DFT results

Y<sub>2</sub>BaO<sub>4</sub> (Pnma) (start: r²SCAN, carriers: electrons) was studied in G0W0@r²SCAN, with spin-orbit coupling where it matters, averaged at 300 K, over all directions, where its average electron effective mass (G0W0) equals 0.65 m_e. Within r²SCAN+rVV10, Ir<sub>2</sub>CaP<sub>2</sub> (P3<sub>2</sub>21) is found to have a total magnetic moment per atom of 0.00 Bohr magnetons per atom. VFeMg<sub>30</sub>O<sub>32</sub> (P4/mmm) was studied in r²SCAN+U (remark: the magnetic order is undecided), where its largest atomic magnetic moment equals 3.45 μ_B, its J<sub>s</sub> equals 0.14 T and its min(E<sub>non</sub>-FM) − E<sub>FM</sub> equals 0.0 meV per magnetic atom. Within r²SCAN, HgCa<sub>4</sub>Se<sub>5</sub> (R3m) is found to have an incompressibility of 37 GPa. The (101) surface of RbSrNb2O6 (P4/mmm) was studied in r²SCAN, where its E<sub>surf</sub> equals 1.18 J/m^2. Within phonons at Γ and the response to a field (r²SCAN), CuGaSiSe4 (I-4) is found to have a static relative permittivity supplied to AMSET of 9.8 and an effective PO phonon energy ħω_PO of 30 meV. La2YC (P-3m1) was studied in r²SCAN, where its total magnetic moment per atom equals 0.00 Bohr magnetons per atom. anti-K2NiF4-type Ca<sub>4</sub>As<sub>2</sub>O was studied in r²SCANh, where its theoretical band gap equals 2.08 eV. SnRa<sub>2</sub> (Pnma) was studied in Boltzmann equation in r²SCAN, where its off-diagonal share of the lattice thermal conductivity at 300 K from r2SCAN Boltzmann transport equals 11.41 %, its lattice thermal conductivity anisotropy κ<sub>max</sub>/κ<sub>min</sub> at 300 K (r2SCAN) equals 1.15, its lowest directional κ<sub>L</sub> at 300 K (r2SCAN) equals 0.56 W m⁻¹ K⁻¹, its average frequency-normalised phonon broadening at 300 K at the r2SCAN level equals 2.9 % and its average lattice thermal conductivity at 300 K from the Boltzmann transport equation with r2SCAN equals 0.61 W m⁻¹ K⁻¹. AlZnON (Pmc2<sub>1</sub>) was studied in r²SCAN, where its theoretical band gap equals 2.48 eV. Within r²SCAN+rVV10, the (31-1) surface of AlICl2 (C2/m) (remark: perhaps lowered by a distortion) is found to have an E<sub>surf</sub> of 0.11 J/m^2. Within r²SCAN, with independent particles, Mn<sub>2</sub>ZnS<sub>4</sub> (Fd-3m) is found to have a thin-film extinction coefficient (k) at λ = 248 nm of 1.40 and a film refractive index at 248 nm of 2.12.